{"compound": "Th3In2C (210) surface", "space_group": "P4_132, #213", "method": "r²SCAN", "work function [eV]": 3.06}
{"compound": "KBa4O5", "space_group": "Immm, #71", "system": "wavelength: 633, thickness: 10", "method": "PBEsol", "contrast of the reflectance between polarisations at 633 nm [points]": 5}